Simulation summary

ordered AgIn0.5Ga0.5Se0.5Te1.5 [P1]
functional: HSE06
mass per unit volume: 5.771 g/cm^3
mean nearest-neighbour distance: 2.603 Å
cell parameter a: 6.337 Å
lattice parameter b: 6.397 Å
c-axis lattice parameter: 7.551 Å
avg. distance from In to its 4 NNs: 2.759 Å

LuSc2S4 [C2/m]
functional: r2SCAN
mass per unit volume: 4.449 g/cm^3
mean nearest-neighbour distance: 2.577 Å
cell parameter a: 12.50 Å
lattice parameter b: 3.724 Å
c-axis lattice parameter: 6.417 Å
angle β between the conventional lattice vectors a and c: 100.7 deg

Rb2LiRhF6 [Fm-3m]
functional: HSE06
mass per unit volume: 4.604 g/cm^3
mean nearest-neighbour distance: 2.193 Å
cell parameter a: 8.289 Å
average nearest-neighbor distance at the 6-coordinate Li site: 2.157 Å

CaAgIn5 [P4/mmm]
functional: r2SCAN
mass per unit volume: 6.831 g/cm^3
mean nearest-neighbour distance: 2.989 Å
cell parameter a: 4.824 Å
c-axis lattice parameter: 7.543 Å
average nearest-neighbor distance at the 8-coordinate Ag site: 2.880 Å

TaVIr2 [I-4m2]
functional: r2SCAN
mass per unit volume: 17.25 g/cm^3
mean nearest-neighbour distance: 2.703 Å
cell parameter a: 3.822 Å
c-axis lattice parameter: 8.122 Å
average nearest-neighbor distance at the 12-coordinate V site: 2.760 Å

Sr5CaGeO8 [Immm]
functional: r2SCAN
mass per unit volume: 4.618 g/cm^3
mean nearest-neighbour distance: 2.242 Å
cell parameter a: 6.956 Å
lattice parameter b: 7.093 Å
c-axis lattice parameter: 9.895 Å
avg. distance from Ca to its 6 NNs: 2.458 Å

ordered BeCd0.5Zn1.5Se3 [P3m1]
functional: r2SCAN
mass per unit volume: 5.080 g/cm^3
mean nearest-neighbour distance: 2.364 Å
cell parameter a: 3.922 Å
c-axis lattice parameter: 19.64 Å
average nearest-neighbor distance at the 4-coordinate Be site: 2.328 Å

ordered Mg0.5Cd0.5Ga2O4 [F-43m]
functional: r2SCAN
mass per unit volume: 5.907 g/cm^3
mean nearest-neighbour distance: 2.003 Å
cell parameter a: 8.487 Å
average nearest-neighbor distance at the 6-coordinate Ga site: 2.004 Å

ordered Mg0.5Zn0.5SnAs2 [I-4]
functional: HSE06
mass per unit volume: 4.893 g/cm^3
mean nearest-neighbour distance: 2.543 Å
cell parameter a: 5.980 Å
c-axis lattice parameter: 11.90 Å
avg. distance from Zn to its 4 NNs: 2.501 Å
avg. distance from Mg to its 4 NNs: 2.605 Å

LaNiAs [I41md]
functional: r2SCAN
mass per unit volume: 7.344 g/cm^3
mean nearest-neighbour distance: 2.629 Å
cell parameter a: 4.145 Å
c-axis lattice parameter: 14.35 Å
average nearest-neighbor distance at the 3-coordinate Ni site: 2.392 Å

β-W-type Nb3In, biaxially strained by -0.5% in the (110) plane
functional: r2SCAN
mass per unit volume: 8.721 g/cm^3
mean nearest-neighbour distance: 2.723 Å
shortest Nb nearest-neighbour distance: 2.641 Å
first-shell Nb bond distance (max.): 3.311 Å
lattice strain perpendicular to the (110) planes: 1.143 %

BeCu2GeSeS3 [Cm]
functional: r2SCAN
mass per unit volume: 4.456 g/cm^3
mean nearest-neighbour distance: 2.203 Å
cell parameter a: 7.321 Å
lattice parameter b: 7.233 Å
c-axis lattice parameter: 6.522 Å
angle β between the conventional lattice vectors a and c: 124.1 deg

SrZrO3 (strontium zirconium oxide) [R3c]
functional: PBEsol
mass per unit volume: 5.482 g/cm^3
mean nearest-neighbour distance: 2.158 Å
cell parameter a: 5.806 Å
c-axis lattice parameter: 14.12 Å
average nearest-neighbor distance at the 6-coordinate Zr site: 2.089 Å
observed: SrZrO3 (Pnma): density = 5.48 g/cm³

ordered RbKAgAs0.5P0.5 [Pm]
functional: HSE06
mass per unit volume: 3.796 g/cm^3
mean nearest-neighbour distance: 2.962 Å
cell parameter a: 6.368 Å
lattice parameter b: 6.138 Å
c-axis lattice parameter: 6.601 Å
angle β between the conventional lattice vectors a and c: 104.6 deg

Sr3PbO4 [Amm2]
functional: r²SCAN+rVV10
mass per unit volume: 6.455 g/cm^3
mean nearest-neighbour distance: 2.452 Å
cell parameter a: 5.121 Å
lattice parameter b: 7.378 Å
c-axis lattice parameter: 7.274 Å
avg. distance from Pb to its 4 NNs: 2.417 Å

AlSiS3 [C2/m]
functional: rVV10
mass per unit volume: 2.389 g/cm^3
mean nearest-neighbour distance: 2.230 Å
cell parameter a: 13.23 Å
lattice parameter b: 3.440 Å
c-axis lattice parameter: 9.307 Å
angle β between the conventional lattice vectors a and c: 97.14 deg

Ca2IrRhN2 [Pmmm]
functional: r2SCAN
mass per unit volume: 6.838 g/cm^3
mean nearest-neighbour distance: 2.093 Å
cell parameter a: 3.711 Å
lattice parameter b: 3.742 Å
c-axis lattice parameter: 7.052 Å
average nearest-neighbor distance at the 4-coordinate Ca site: 2.565 Å

MnAgZnIn [P4mm]
functional: r2SCAN
mass per unit volume: 8.424 g/cm^3
mean nearest-neighbour distance: 2.726 Å
cell parameter a: 3.089 Å
c-axis lattice parameter: 7.087 Å
average nearest-neighbor distance at the 13-coordinate Mn site: 2.893 Å

PrOF [P4/nmm]
functional: PBEsol
mass per unit volume: 7.586 g/cm^3
mean nearest-neighbour distance: 2.335 Å
cell parameter a: 3.507 Å
c-axis lattice parameter: 6.262 Å
average nearest-neighbor distance at the 13-coordinate O site: 2.769 Å
observed: PrOF (phase not stated): density = 6.4 g/cm³

MgGa2SiN4 [Pmm2]
functional: r2SCAN
mass per unit volume: 4.654 g/cm^3
mean nearest-neighbour distance: 1.824 Å
cell parameter a: 3.117 Å
lattice parameter b: 6.439 Å
c-axis lattice parameter: 4.407 Å
average nearest-neighbor distance at the 4-coordinate Si site: 1.784 Å

ordered Cs0.5Rb0.25K0.25H [P4/mmm]
functional: r2SCAN
mass per unit volume: 2.800 g/cm^3
mean nearest-neighbour distance: 3.076 Å
cell parameter a: 6.152 Å
c-axis lattice parameter: 6.179 Å
avg. distance from Rb to its 6 NNs: 3.081 Å
avg. distance from Cs to its 6 NNs: 3.081 Å

Cs2RbAlCl6 [Fm-3m]
functional: r2SCAN
mass per unit volume: 3.078 g/cm^3
mean nearest-neighbour distance: 2.713 Å
cell parameter a: 10.84 Å
average nearest-neighbor distance at the 6-coordinate Rb site: 3.088 Å

Y3Ir2Zn [P4/mmm]
functional: r2SCAN
mass per unit volume: 9.556 g/cm^3
mean nearest-neighbour distance: 2.973 Å
cell parameter a: 3.441 Å
c-axis lattice parameter: 10.52 Å
average nearest-neighbor distance at the 14-coordinate Zn site: 3.240 Å

RbLiZnF6 [P312]
functional: r2SCAN
mass per unit volume: 3.253 g/cm^3
mean nearest-neighbour distance: 1.995 Å
cell parameter a: 5.128 Å
c-axis lattice parameter: 6.093 Å
average nearest-neighbor distance at the 6-coordinate Zn site: 1.885 Å

CuCo5 [P-62m]
functional: PBEsol
mass per unit volume: 9.429 g/cm^3
mean nearest-neighbour distance: 2.454 Å
cell parameter a: 4.265 Å
c-axis lattice parameter: 4.005 Å
average nearest-neighbor distance at the 12-coordinate Cu site: 2.462 Å

ScAl3GeO8 [Cm]
functional: r2SCAN
mass per unit volume: 3.907 g/cm^3
mean nearest-neighbour distance: 1.810 Å
cell parameter a: 12.11 Å
lattice parameter b: 2.979 Å
c-axis lattice parameter: 9.327 Å
angle β between the conventional lattice vectors a and c: 124.4 deg

KLaSe2 [P-3m1]
functional: r2SCAN
mass per unit volume: 4.224 g/cm^3
mean nearest-neighbour distance: 3.130 Å
cell parameter a: 4.383 Å
c-axis lattice parameter: 7.938 Å
average nearest-neighbor distance at the 6-coordinate K site: 3.416 Å

La4Co3IrGe4 [I-42m]
functional: r2SCAN
mass per unit volume: 7.916 g/cm^3
mean nearest-neighbour distance: 2.634 Å
cell parameter a: 6.013 Å
c-axis lattice parameter: 14.10 Å
avg. distance from Co to its 4 NNs: 2.450 Å
avg. distance from Ir to its 4 NNs: 2.537 Å

YInGa2N4 [P3m1]
functional: r2SCAN
mass per unit volume: 5.888 g/cm^3
mean nearest-neighbour distance: 2.032 Å
cell parameter a: 3.419 Å
c-axis lattice parameter: 11.12 Å
average nearest-neighbor distance at the 4-coordinate Y site: 2.201 Å

ZrAgSn [F-43m]
functional: PBEsol
mass per unit volume: 7.926 g/cm^3
mean nearest-neighbour distance: 2.786 Å
cell parameter a: 6.434 Å
average nearest-neighbor distance at the 4-coordinate Zr site: 2.786 Å

Ti4PdAg3 [P4/mmm]
functional: r2SCAN
mass per unit volume: 7.871 g/cm^3
mean nearest-neighbour distance: 2.783 Å
cell parameter a: 2.793 Å
c-axis lattice parameter: 16.80 Å
mean distance between the Ti site and its first-shell neighbors: 2.937 Å

MnB2 [P63/mmc]
functional: r2SCAN
mass per unit volume: 5.367 g/cm^3
mean nearest-neighbour distance: 1.852 Å
cell parameter a: 2.931 Å
c-axis lattice parameter: 12.73 Å
average nearest-neighbor distance at the 10-coordinate Mn site: 2.203 Å
observed: MnB2 (hexagonal, P6/mmm): density = 5.3 g/cm³ (298 K)